With DFT (r2SCAN), we obtain for CoFe2 (space group P-3m1) a Bader volume averaged over Fe sites of 11.2 Å³ and a Bader volume averaged over Co sites of 11.9 Å³. With DFT (r2SCAN), we obtain for Ga4Ni2Ti3 (space group C2/m) a Bader volume averaged over Ti sites of 10.9 Å³, a Bader volume averaged over Ni sites of 15.0 Å³ and a Bader volume averaged over Ga sites of 16.5 Å³. Calculations on Ca2Cl6Pb (space group P-31m) with r2SCAN+rVV10 yield a Bader volume averaged over Ca sites of 13.0 Å³, a Bader volume averaged over Pb sites of 24.6 Å³ and a Bader volume averaged over Cl sites of 34.3 Å³. With DFT (r2SCAN), we obtain for AlAu4Ca2Zn3 (space group P-4m2) a Bader volume averaged over Ca sites of 14.6 Å³, a Bader volume averaged over Au sites of 28.9 Å³, a Bader volume averaged over Zn sites of 15.4 Å³ and a Bader volume averaged over Al sites of 10.1 Å³. With r2SCAN+rVV10, we obtain for BaCaZnSb2 (space group Cmc21) a Bader volume averaged over Ba sites of 30.6 Å³, a Bader volume averaged over Ca sites of 14.5 Å³, a Bader volume averaged over Zn sites of 19.2 Å³ and a Bader volume averaged over Sb sites of 45.6 Å³. With DFT (r2SCAN), we obtain for Pt6Sc5Y (space group Cmmm) a Bader volume averaged over Y sites of 13.7 Å³, a Bader volume averaged over Sc sites of 10.2 Å³ and a Bader volume averaged over Pt sites of 25.8 Å³. With r2SCAN+U, we obtain for Ba2Mn2AlF11 (space group P32) a Bader volume averaged over Ba sites of 24.0 Å³, a Bader volume averaged over Mn sites of 10.3 Å³, a Bader volume averaged over Al sites of 3.0 Å³ and a Bader volume averaged over F sites of 14.1 Å³. Calculations on Au12Pd3Pt (space group P4/mmm) with DFT (r2SCAN) yield a Bader volume averaged over Pd sites of 15.3 Å³, a Bader volume averaged over Pt sites of 17.3 Å³ and a Bader volume averaged over Au sites of 17.2 Å³.